Within PBEsol, ReSSe in P-6m2, hexagonal is found to have a density of states N(E) averaged over approximately EF ± 0.2 eV of 0.863 states/eV per atom.